Calculated properties

CCSD(T)//PBE0-D3(BJ) predicts that the gas-phase reaction Ti(NHMe)(NMe2)3 → Ti(NMe2)3 + NHMe (remark: not checked against measurements) has a bond dissociation enthalpy at 298 K of 365.3 kJ/mol.
PBE0-D3(BJ) predicts that the gas-phase reaction BCl2(Me-amd) → BCl(Me-amd) + Cl (Me-amd: N,N'-dimethylacetamidinato) (remark: not checked against measurements) has a bond dissociation enthalpy at 298 K of 425.6 kJ/mol and a reaction entropy at 298 K and 1 bar of 138 J/(mol K).
transition-state theory on optB88-vdW//r²SCAN+rVV10 gives the reaction Hf(NMe2)4 → C8H23HfN4* + H* (by C-H scission; Hf(NMe2)4 = tetrakis(dimethylamido)hafnium) at a full inhibitor layer of 3-hexyne (bound by hexyne → C6H9* + ½ H2; 3.0 per nm²), less one molecule per cell, on bare platinum(111) (1.67 nm² supercell, gas pressure 10 Pa) (remark: not checked against measurements; assumes that the H is carried off; with estimated vibrations) a log10 of the net rate per site in s⁻¹, ignoring competing reactions (150 °C) of 2.2, a log10 of the net rate per site in s⁻¹, ignoring competing reactions (250 °C) of 0.6 and a log10 of the net rate per site in s⁻¹, ignoring competing reactions (350 °C) of -0.4.
ωB97X-D3(BJ) predicts that gaseous WCpH2⁻ (triplet, anion of: (cyclopentadienyl)dihydridotungsten) has a H-W-H angle of 98 degrees.
PBEsol on HSE06 geometries gives Al on Si's site next to interstitial Ni in diamond cubic Si (Fd-3m) (charge 0, spin 1/2, about Cs symmetry, nucleus: Si with 4 Si at 2.34 to 2.45 Å and 1 Ni at 2.38 Å, 2.38 Å from the atom with the most spin, mean of 2 alike) a net spin on the atom (in its Voronoi cell) of 0.012 electrons.
ωB97M-V/SMD//B3LYP-D4 with 12 explicit outer waters plus a DLPNO-CCSD(T) correction found without them gives the reaction [MoO2(OH)(H2O)3]⁺ ⇌ [MoO2(OH)2(H2O)] + H2O + H⁺ in aqueous solution (remark: the same calculation in ωB97M-V/SMD missed its lab check; the method's mean absolute error on like measurements is 1.9 log units) a pKa at 25 °C of 6.1.
r²SCAN+rVV10//rev-vdW-DF2 predicts that cyclo[C(C(CH2)(CH3))CHCHC(CH2)CHCH] adsorbate on the (0001) surface of ruthenium (remark: the same calculation in rev-vdW-DF2 missed its lab check) has a formation energy (against CH4(g) and H2(g)) of 7.20 eV.
r2SCAN predicts that tin-doped monoclinic HfO2, S.G. P21/c, 6.25% cation-site doping, 1.56% of O sites vacant and uncompensated (stress-free, Hf30Sn2O63 SQS supercell, one configuration) (remark: not checked against measurements) has a shortest edge of the pseudocubic cell of 5.105 Å, a middle edge of the pseudocubic cell of 5.177 Å and a longest edge of the pseudocubic cell of 5.304 Å.
CCSD(T)//ωB97X-D3(BJ) gives the gas-phase dissociative electron attachment e⁻ + InMe2(NHMe) → InMe2 + NHMe⁻ (remark: not checked against measurements) a thermochemical threshold energy at 0 K of 2.58 eV.
r²SCAN + Landauer transport predicts that the fcc Cu(111) / 4 atomic planes of bcc Ta(110) / fcc Cu(111) junction (listed from the bottom up, matched at 14:10:14 surface cells, strained by up to 2.1%, each crystal's close-packed rows turned from the last one's by 9° then 9°, the two leads twinned) (remark: this method missed its lab check on sharp joins of pure metals; an idealized interface) has a specific resistance of 1.41 fΩ m², a mean electron reflection probability of 61.1 % and a Landauer conductance per area of 0.4347 ×10¹⁵ S/m².
r²SCAN + SOC + Boltzmann transport predicts that Pd2Be (I4/mmm) (remark: the same calculation in r2SCAN missed its lab check) has a phonon-limited resistivity at 373 K (along a) of 3.90 μΩ cm, a phonon-limited resistivity at 373 K (along c) of 6.35 μΩ cm and a phonon-limited resistivity at 373 K (averaged over directions) of 4.48 μΩ cm.
RPBE on r²SCAN geometries gives Cu_i in IrO2 (P42/mnm) (remark: not checked against measurements; a structure wasn't relaxed in its final electronic state) a solution energy (against bulk Cu) of 3.09 eV.
HSE06 on r²SCAN geometries gives a Ga atom (bonded to 4 O; 3.57 Å from the defect) at interstitial H (charge -1; as a hydroxyl; nearest metals Ga at 2.5 Å, Ga at 2.6 Å, Zn at 2.6 Å, In at 2.8 Å and Ga at 2.8 Å) in amorphous 1:2:1 indium-gallium-zinc oxide (remark: such values missed their lab check; a learned potential made the glass; it may ionize in a larger cell; metals trap two of the electrons, and in HSE06 such forms are almost never as stable as charge +1; the sign means little, as η is near 1) a quadrupole coupling C_Q of ⁷¹Ga of 15.1 MHz.
LAK on r²SCAN geometries predicts that an O atom (neighbours Zn at 1.96 Å (which has 4 O), Zn at 2.04 Å (5 O), In at 2.07 Å (5 O), Zn at 2.08 Å (4 O); 2.49 Å from the defect) at interstitial H (charge -1; as H on metal; nearest metals Ga at 1.5 Å, Ga at 2.3 Å, Zn at 2.5 Å, Zn at 3.0 Å and Ga at 3.1 Å) in amorphous 1:1:4 indium-gallium-zinc oxide (remark: such values missed their lab check; a learned potential made the glass; usually not the lowest form at this charge) has a quadrupole coupling C_Q of ¹⁷O of 3.59 MHz and a field-gradient asymmetry η of 0.59.
ωB97M-V//ωB97X-D3(BJ) gives the reaction SbOCl⁺(g) → SbO⁺(g) + Cl(g) (remark: not checked against measurements) a dissociation energy at 0 K of 1.64 eV.
HSE06 ΔSCF on r²SCAN+rVV10 geometries gives a surface Si atom (bonded to 3 O, and to O of the adsorbate; 2.4 Å below the adsorbate-free surface's top heavy atom) beside reacted atomic O (turned into ClO (with Cl from the slab, on Si)) on (101) face of alpha-cristobalite (SiO2) bearing 4.9 chlorine atoms per square nanometer (at a coverage of 0.61/nm²) (remark: its lab check passed, but had no case like this; other products may be lower) a core-level Si 2p3/2 binding energy (from the vacuum level of the adsorbate-free surface, calibrated to one measured line) of 109.12 eV and a core-level Si 2p3/2 binding-energy shift (relative to the substrate's own line) of 0.05 eV.
r2SCAN predicts that an O atom (bonded to 1 Ga and 3 Zn; 2.62 Å from the defect) at interstitial H (charge -1; as H on metal; nearest metals Zn at 1.6 Å, Ga at 2.4 Å, Zn at 2.8 Å, Zn at 2.9 Å and Zn at 3.0 Å) in amorphous 1:3:6 indium-gallium-zinc oxide (remark: such values missed their lab check; a learned potential made the glass; usually not the lowest form at this charge; the sign means little, as η is near 1) has a quadrupole coupling C_Q of ¹⁷O of -3.11 MHz and a field-gradient asymmetry η of 0.96.
HSE06 on r²SCAN geometries gives an O atom (bonded to 3 In and 1 Zn at 1.92 to 2.28 Å) in amorphous 10:1:1 indium-gallium-zinc oxide (quenched structure 1, no defects) (remark: such values missed their lab check; a learned potential made the glass) a quadrupole coupling C_Q of ¹⁷O of -2.80 MHz.
r²SCAN+rVV10 gives one He atom in GeS2 in the amorphous state (saddle-point configuration at one amorphous cell's bottleneck, nearest atom 2.38 Å from the bottleneck center in the gas-free matrix, minimum penetrant–matrix distance He–S 2.63 Å) (remark: a learned potential made the glass; a lower path may be missing) a harmonic wavenumber of the guest with the glass held still (highest mode) of 370 cm-1 and a harmonic wavenumber of the guest with the glass held still (2nd highest mode) of 140 cm-1.
r²SCAN + T-matrix and Boltzmann transport predicts that Mn_Al in wurtzite AlN (q = +2, S = 2/2, without phonon–carrier scattering, orientational average) (remark: this method missed its lab check on dopants that give free carriers; the defect's scattering is probably a little low; leaves out scattering by the defect's spin or reorientation) has a threshold defect concentration (lowering the lattice thermal conductivity at 300 K by 10%) of 9.6e+18 cm⁻³ and a threshold defect concentration (lowering the lattice thermal conductivity at 300 K by 50%) of 1.4e+20 cm⁻³.
ωB97M-V/C-PCM//B3LYP-D4 with no outer waters gives the aqueous ligand exchange [Ni(H2O)6]²⁺ + Cl⁻ → [NiCl(H2O)5]⁺ + H2O (remark: the same calculation in ωB97M-V/SMD missed its lab check) a log10 of the binding constant at 25 °C of 8.3.
r²SCAN+rVV10//rev-vdW-DF2 gives COH adsorbed on Al-terminated Al3Ti(110) (remark: the same calculation in rev-vdW-DF2 missed its lab check) a formation energy (against CH4(g), H2O(g) and H2(g)) of 2.41 eV.
r2SCAN predicts that a Si dangling bond (backed by two Si and one O) near the interface of HfO2/SiO2 on Si(001) (0.6 Å into the Si from interface 1, the upper (001) face of Si against SiO2, total charge 0, reaction: Si-H → H in one of that atom's back bonds) (remark: one path at one site in one model; the end is hardly a minimum; the same calculation in HSE06 missed its lab check) has a reverse barrier of 0.00 eV and a reaction energy (final less initial state) of 2.12 eV.
PBE0-D3(BJ)//ωB97X-D3(BJ) predicts that the gas-phase dissociative ionization e⁻ + PbCl3 → PbCl2⁺ + Cl + 2 e⁻ (remark: not checked against measurements) has a thermochemical threshold energy at 0 K of 11.03 eV.